DFT results

| Formula | Symmetry | System | Method | Remark | Result |
|---|---|---|---|---|---|
| tetragonal LaPtAu2 | I4/mmm | - | vdW-DF-C09 | - | frequency of the lowest Γ-point optical mode (negative values denote imaginary frequencies) 73.58 cm⁻¹ |
| YFe2Ga2C | P4/mmm | -1.5% biaxial strain in the (001) plane | PET-OMat-S (machine-learned potential) | - | frequency of the lowest Γ-point optical mode (negative values denote imaginary frequencies) 143.1 cm⁻¹ |
| monoclinic ordered Sn0.125Si0.875 | Cm | (001) biaxial strain, ε = -1.6% | vdW-DF-cx | doubtful: the gap is so narrow that the bands may be crossed or inverted | calculated direct gap Eg,dir 0.520 eV |
| monoclinic In3GaTe2SeS | Cm | - | PET-OMat-S+D3(BJ) (machine-learned potential) | - | mean atomic volume 31 A^3/atom |
| CaAlYZn | P4mm | - | PET-OMat-S (machine-learned potential) | - | bulk elastic modulus 47 GPa |
| tetragonal KMg4Sb3 | P4/mmm | - | DFT (LDA) | - | C44 -0.16 GPa |
| cubic spinel germanium nitride | - | +3% [111] uniaxial strain | DFT (r2SCAN) | - | E_strained − E_unstrained 14.68 meV per atom; uniaxial stress σ (positive in tension) 15.59 GPa |
| tetragonal BeCN2 | I-4m2 | (001) biaxial strain, ε = +1.5% | PET-OMat-S (machine-learned potential) | - | mean atomic volume 10 A^3/atom |